| Compound | Theory | Remark | ΔE_c (barrier for electrons) [eV] |
|---|---|---|---|
| a-Al0.5B0.5O0.91N0.39 in contact with gallium nitride | r²SCAN with hybrid band edges | a learned potential made the glass; this method failed a lab check: barrier for electrons | 3.33 |